Simulation summary

α-cristobalite SiO<sub>2</sub>(101) surface with 4.9 single silanol groups per nm², band of the Si-O stretch of OH bonded to Si (mixed with the bend of OH bonded to Si; motion of the slab's own bonds; 6 modes per cell) at the reacting site after the step O-SiMe3* + [AlMe2(OiPr)]2 → O-Al2Me3(OiPr)2* + SiMe4 (earlier: SiMe3(NMe2) binds at O-H and loses NMe2 as HNMe2), 1.6 nm² surface cell
functional: PBEsol
remark: the product may have lower forms
mean length of the stretching bonds: 1.638 Å